Simulation summary

Compound; Symmetry; System; Functional; Remark; Result
NbRu3; Pmm2; -; optB88-vdW; -; "mean density of states in a window of roughly ±0.2 eV centred on E_F 1.113 states/eV per atom; ⟨v_F⟩ 3.604 10⁵ m/s; E − E(P63/mmc) 55.78 meV atom⁻¹"
BaZn3In; I4mm, #107; -; DFT (LDA); -; mean density of states in a window of roughly ±0.2 eV centred on E_F 0.602 states/eV per atom
Mg2IrPtCu4; I4/mmm, #139; -; HSEsol; -; cell volume per atom 13.2 Å^3/atom
Si2Ge3C; Imm2, #44; under an applied pressure of 10 GPa; GFN1-xTB (tight binding); -; lowest q = 0 optical phonon frequency ν_opt (minus sign if imaginary) 33.44 cm⁻¹
InAl5P6; C222, #21; at the lattice parameters of InAl5As6; LAK; -; calculated E_gap 2.50 eV
Ta2VSiC4; P3m1, #156; -; DFT-HSE06; -; "C33 359.0 GPa; C44 58.00 GPa; VRH Poisson's ratio 0.336; speed of sound (longitudinal, polycrystalline) 6.353 km/s; transverse elastic wave velocity in the polycrystal 3.160 km/s; Θ_D (elastic) 455.9 K"
HfPbGe2O8; Cmm2; -; DFT-r2SCAN; -; electron effective mass m* 0.26 m0
MgNi2Ga; P4/mmm, #123; -; DFT-r2SCAN; without LO-TO splitting; highest phonon wavenumber at q = 0 (without LO–TO splitting) 352 cm⁻¹
LaPtI; P-3m1; +1.5% biaxial strain in the (0001) plane; HSE06+D3; without LO-TO splitting; highest phonon wavenumber at q = 0 (without LO–TO splitting) 166 cm⁻¹
Ca3MgTe4; Pm-3m, #221; -; revM06; doubtful: it includes the strain energy of another functional's geometry; excess enthalpy over a mechanical mixture of Fm-3m CaTe and Fm-3m MgTe 42.56 meV atom⁻¹
Zr4AgZn3; P4/mmm, #123; -; HSEsol; -; calculated E_gap 0.00 eV
Ti2MoAu; P4/mmm, #123; -; DFT-PBEsol; -; Θ_D (elastic) 289.5 K
AcTlSe2; R-3m, #166; -; DFT-PBEsol; without LO-TO splitting; highest phonon wavenumber at q = 0 (without LO–TO splitting) 138 cm⁻¹
Ba2TaSnO6; P4/mmm; at 16 GPa; DFT-r2SCAN; -; dilatation ΔV/V -10.35 %
Sr6SiGeO2; Imm2, #44; under an applied pressure of 1 GPa; DFT-r2SCAN; -; calculated direct band gap 0.392 eV
Hf2CN; I41/amd, #141; -; DFT-r2SCAN; -; E_f -1.60 eV/atom
AuCaBi; F-43m, #216; -; rev-vdW-DF2; -; calculated E_gap 0.00 eV
Y2Si3N6; C2/m, #12; -; vdW-DF-C09; doubtful; hole effective mass m_h* harmonically averaged over directions 1.033 m0
Sr2HfPtO6; C2/m, #12; -1.5% (001) biaxial strain; DFT-PBEsol; -; static relative permittivity 17.8
HfTiMoPt; I4/mmm, #139; -; rev-vdW-DF2; -; cell volume per atom 16.8 Å^3/atom
Ge5S4Se; C2/m; -; PET-OMat-S (machine-learned potential); -; cell volume per atom 20.7 Å^3/atom
La2YO3; P-3m1, #164; -; DFT (LDA); -; mean density of states in a window of roughly ±0.2 eV centred on E_F 0.442 states/eV per atom
IrRhCdIn; F-43m, #216; -; DFT-PBEsol; -; "mean density of states in a window of roughly ±0.2 eV centred on E_F 0.339 states/eV per atom; ⟨v_F⟩ 6.888 10⁵ m/s; G_VRH 70.70 GPa; Hill-averaged Young's modulus 188.2 GPa; C11 237.0 GPa; C12 159.8 GPa"
CsY2TlTe4; P-6m2; -; rVV10+SOC; -; lowest q = 0 optical phonon frequency ν_opt (minus sign if imaginary) 30.76 cm⁻¹